DFT results

1. NO on amorphous SiO2 with 4.1 OH/nm², molecular adsorbate, areal density 0.69 nm⁻²: ωB97M-V//r2SCAN+rVV10 (remark: the same calculation in r2SCAN+rVV10 missed its lab check; one small patch, and a learned potential made the glass; the surface is metastable, as it has a lower form) adsorption energy E_ads (negative = exothermic) -0.26 eV